DFT results

At the r²SCAN level, the Σ51 (551)[1-10] symmetric tilt grain boundary in fcc Ir (remark: this method missed its lab check) shows a GBE of 1.482 J/m^2 and an excess volume per unit area of 0.29 Å. At the r²SCAN level, the Σ3 (55-1)/(117)[1-10] asymmetric tilt grain boundary in bcc W (remark: this method missed its lab check) shows a GBE of 2.033 J/m^2 and an excess volume per unit area of 0.23 Å.